Calculated properties

optB88-vdW gives AlAg3 in Pm-3m (remark: doubtful) an alloy formation energy referenced to the Fm-3m phases of silver and aluminum of -22.54 meV/atom.